| Compound | Space group | Theory | Result |
|---|---|---|---|
| orthorhombic ordered InP0.5As0.5 | Pmn2_1, #31 | PET-OMat-S+D3(BJ) (machine-learned potential) | arithmetic mean of the Voigt and Reuss shear moduli 28.18 GPa; Young's modulus (Voigt–Reuss–Hill average) 72.86 GPa; Poisson's ratio (Voigt–Reuss–Hill average) 0.292; theoretical Vickers hardness (H_v, empirical model) 4.256 GPa; speed of sound (longitudinal, polycrystalline) 4.317 km/s; polycrystalline shear wave velocity 2.338 km/s |
| orthorhombic TiSnSrBaO6 | Pmm2, #25 | DFT (LDA) | arithmetic mean of the Voigt and Reuss shear moduli 98.61 GPa; Young's modulus (Voigt–Reuss–Hill average) 246.6 GPa; Poisson's ratio (Voigt–Reuss–Hill average) 0.251; speed of sound (longitudinal, polycrystalline) 6.811 km/s; polycrystalline shear wave velocity 3.929 km/s |